Rh4NiPtAl6 in C2/m
functional: r²SCAN
atomic volume: 13.2 Å³ per atom

rutile tin dioxide in P4_2/mnm, no. 136, -2.25% biaxial strain in the (100) plane, other dimensions held
functional: LDA
average electron effective mass: 0.23 m_e
experiment: unstrained SnO2 (rutile, P42/mnm): electron mass = 0.24 m_e

tetragonal ordered Ge0.5Si0.5O2 in I4_1md, no. 109, +3% biaxial strain in the (001) plane, other dimensions held
functional: GW (G0W0@PBE)
calculated minimum vertical band gap: 4.950 eV

rhombohedral ordered Ga0.375Al0.625P0.875As0.125 in R3m, no. 160
functional: GFN1-xTB (tight binding)
atomic volume: 21.8 Å³ per atom

monoclinic C6Cl2N2S4 in P2_1/c, no. 14
functional: r2SCAN+D3(BJ)
average electron effective mass: 1.50 m_e

GdY3Ti4O12 in Pm
functional: PBEsol
remark: not the ground state
calculated bandgap energy: 0.00 eV

NbMoIr2Co4 in Cmmm
functional: r²SCAN
magnetization M: 0.29 Bohr magnetons per atom

monoclinic ordered In0.5Ga0.5B2As3 in Cm, no. 8, -2% uniaxial strain along [001]
functional: r²SCAN
atomic volume: 16.8 Å³ per atom

trigonal Co2Cu3In5 in P3m1, no. 156, at 12 GPa
functional: r²SCAN
atomic volume: 15.8 Å³ per atom

hexagonal ZnPbTi4N2 in P-6m2, no. 187, +0.8% biaxial strain in the (0001) plane
functional: r2SCAN-L
electronic DOS in a window of about ±0.2 eV centered on the Fermi energy: 0.614 states/eV per atom

MnFeNi6 in P4/mmm
functional: PBEsol
electronic DOS in a window of about ±0.2 eV centered on the Fermi energy: 0.779 states/eV per atom
spin polarization near EF: -31.19 %
max. atomic spin moment ms: 3.232 μB

orthorhombic NiIn5 in Pmma, no. 51
functional: PBEsol
E_form: -0.06 eV atom⁻¹

Sn2Pb3Se3Te2 in R-3m
functional: r²SCAN
atomic volume: 30.6 Å³ per atom

monoclinic Co3Ag4Cu in P2/m, no. 10
functional: EAM (force field)
arithmetic mean of the Voigt and Reuss shear moduli: 44.01 GPa
polycrystalline Young's modulus (Hill): 119.6 GPa
Poisson's ratio (Voigt–Reuss–Hill average): 0.359
aggregate compressional wave velocity VP: 4.546 km s⁻¹
aggregate shear-wave velocity VS: 2.134 km s⁻¹
Debye characteristic temperature from elastic data: 293.7 K

IrGe in P63/mmc
functional: HSE06
calculated bandgap energy: 0.00 eV
experiment: IrGe (phase not stated): band gap = 0 eV (a metal, no gap)

tetragonal LaAuSe in P4/nmm, no. 129
functional: PBEsol
E_form: -1.09 eV atom⁻¹

orthorhombic Ni3Zn3Ga2 in Pmmm, no. 47
functional: PBEsol
E_form: -0.25 eV atom⁻¹

TiSn3Se8, 2D sheet, +1.5% uniaxial strain in its plane, at right angles to a shortest lattice vector, other dimensions held
functional: HSE06
average distance from each atom to its closest neighbor: 2.649 Å
thickness t measured between outermost atomic centres: 3.143 Å
shortest center-to-vertex distance in the Ti coordination polyhedron: 2.587 Å
longest Ti–neighbour distance in the first coordination sphere: 2.618 Å

trigonal VCrP in P-31m, no. 162
functional: PBEsol
electronic DOS in a window of about ±0.4 eV centered on the Fermi energy: 0.652 states/eV per atom
arithmetic mean of the Voigt and Reuss shear moduli: 50.13 GPa
polycrystalline Young's modulus (Hill): 132.4 GPa
elastic stiffness c11: 163.6 GPa
elastic stiffness c12: 74.62 GPa
elastic stiffness c13: 109.0 GPa

tetragonal Ta2Mo2AgCu3 in P4mm, no. 99
functional: PET-OMat-S (machine-learned potential)
atomic volume: 15.5 Å³ per atom

tetragonal AuAlTeSe in P4mm, no. 99, at 8 GPa
functional: r²SCAN
electronic DOS in a window of about ±0.2 eV centered on the Fermi energy: 0.208 states/eV per atom

C7H11NO5 in P-1, -2% uniaxial strain along [010]
functional: rVV10
ΔE vs. the undeformed cell: 0.197 meV/atom
axial stress under uniaxial loading (tensile positive): -0.342 GPa

orthorhombic Mn2Ni4PtPd in Pmmm, no. 47
functional: MS-PBEl
electronic DOS in a window of about ±0.2 eV centered on the Fermi energy: 0.538 states/eV per atom
spin polarization near EF: -9.16 %
max. atomic spin moment ms: 3.732 μB

monoclinic CBr3F3Ge in C2/m, no. 12
functional: PET-OMat-S+D3(BJ) (machine-learned potential)
atomic volume: 24.8 Å³ per atom